DFT results

r²SCAN run on Ag2Au [Cm] finished: minimum silver–gold bond distance d_min = 2.88 angstrom, nearest-neighbour spacing d(Ag–Ag) = 2.89 angstrom, nearest-neighbour spacing d(Au–Au) = 2.89 angstrom
r²SCAN run on CsRhTeO6 [P312] finished: minimum tellurium–oxygen bond distance d_min = 1.95 angstrom, minimum rhodium–oxygen bond distance d_min = 1.96 angstrom, minimum cesium–oxygen bond distance d_min = 3.07 angstrom
r²SCAN run on Rb2H2P2O6·2H2O [P21/c] finished: minimum hydrogen–oxygen bond distance d_min = 0.97 angstrom, minimum phosphorus–oxygen bond distance d_min = 1.50 angstrom, minimum rubidium–oxygen bond distance d_min = 2.93 angstrom
r²SCAN run on LaMgPt [P-62m] finished: minimum magnesium–platinum bond distance d_min = 2.75 angstrom, minimum lanthanum–platinum bond distance d_min = 3.11 angstrom
r²SCAN run on Cr2Pd9Sn [P4/mmm] finished: minimum chromium–palladium bond distance d_min = 2.73 angstrom, nearest-neighbour spacing d(Pd–Pd) = 2.75 angstrom, minimum palladium–tin bond distance d_min = 2.79 angstrom
r²SCAN run on Ca2EuRuO6 [Pc] finished: minimum ruthenium–oxygen bond distance d_min = 1.94 angstrom, minimum calcium–oxygen bond distance d_min = 2.24 angstrom, minimum europium–oxygen bond distance d_min = 2.30 angstrom
r²SCAN run on CuPdSe3 [P21/m] finished: minimum copper–selenium bond distance d_min = 2.35 angstrom, minimum palladium–selenium bond distance d_min = 2.50 angstrom
r²SCAN run on Na2NpMoO6 [P21/c] finished: minimum molybdenum–oxygen bond distance d_min = 1.92 angstrom, minimum neptunium–oxygen bond distance d_min = 2.20 angstrom, minimum sodium–oxygen bond distance d_min = 2.37 angstrom
r²SCAN run on Ni5Al3 [Pbam] finished: minimum nickel–aluminum bond distance d_min = 2.38 angstrom
r²SCAN+rVV10 run on In2Sn5Bi2 [C2/m] finished: minimum indium–tin bond distance d_min = 3.10 angstrom, minimum tin–bismuth bond distance d_min = 3.15 angstrom
r²SCAN run on Ti2V3Al3 [Pmmm] finished: nearest-neighbour spacing d(V–V) = 2.70 angstrom, nearest-neighbour spacing d(Al–Al) = 2.71 angstrom, minimum titanium–vanadium bond distance d_min = 2.71 angstrom, minimum vanadium–aluminum bond distance d_min = 2.71 angstrom
r²SCAN run on La2MoC2 [P42/mnm] finished: minimum molybdenum–carbon bond distance d_min = 2.07 angstrom, minimum lanthanum–carbon bond distance d_min = 2.54 angstrom
r²SCAN run on Eu2(CN2)Br2 [C2/m] finished: minimum carbon–nitrogen bond distance d_min = 1.23 angstrom, minimum europium–nitrogen bond distance d_min = 2.60 angstrom, minimum europium–bromine bond distance d_min = 3.10 angstrom
r²SCAN run on YRhCu [Cmcm] finished: minimum rhodium–copper bond distance d_min = 2.61 angstrom, minimum yttrium–rhodium bond distance d_min = 2.81 angstrom
r²SCAN run on Hf2RuAu3 [P4mm] finished: minimum hafnium–ruthenium bond distance d_min = 2.80 angstrom, minimum hafnium–gold bond distance d_min = 2.81 angstrom, nearest-neighbour spacing d(Au–Au) = 2.85 angstrom, minimum ruthenium–gold bond distance d_min = 2.88 angstrom
r²SCAN run on Ba2Ti3Ir4O18 [P21/c] finished: minimum titanium–oxygen bond distance d_min = 1.81 angstrom, minimum iridium–oxygen bond distance d_min = 1.84 angstrom, minimum barium–oxygen bond distance d_min = 2.77 angstrom
r²SCAN run on CoSn [P63/mmc] finished: nearest-neighbour spacing d(Co–Co) = 2.41 angstrom, minimum cobalt–tin bond distance d_min = 2.64 angstrom
r²SCAN run on ordered Mg0.8Zn0.2Au [P4/mmm] finished: minimum gold–zinc bond distance d_min = 2.75 angstrom, minimum magnesium–gold bond distance d_min = 2.82 angstrom
r²SCAN+U run on Li2CeYF8 [I-4] finished: minimum lithium–fluorine bond distance d_min = 1.89 angstrom, minimum yttrium–fluorine bond distance d_min = 2.25 angstrom, minimum cerium–fluorine bond distance d_min = 2.37 angstrom
r²SCAN run on HfCrSb4 [Cm] finished: minimum chromium–antimony bond distance d_min = 2.78 angstrom, minimum hafnium–antimony bond distance d_min = 2.96 angstrom
r²SCAN run on KEu(SO4)2 [P-3m1] finished: minimum sulfur–oxygen bond distance d_min = 1.44 angstrom, minimum europium–oxygen bond distance d_min = 2.29 angstrom, minimum potassium–oxygen bond distance d_min = 2.98 angstrom
r²SCAN run on Ni9Ga2As [P4/mmm] finished: minimum nickel–gallium bond distance d_min = 2.49 angstrom, minimum nickel–arsenic bond distance d_min = 2.50 angstrom, nearest-neighbour spacing d(Ni–Ni) = 2.50 angstrom
r²SCAN run on Ba2Nb15O32 [R-3] finished: minimum niobium–oxygen bond distance d_min = 1.89 angstrom, minimum barium–oxygen bond distance d_min = 2.94 angstrom
r²SCAN+rVV10 run on K2BH4 [P21/m] finished: minimum boron–hydrogen bond distance d_min = 1.22 angstrom, minimum potassium–hydrogen bond distance d_min = 2.70 angstrom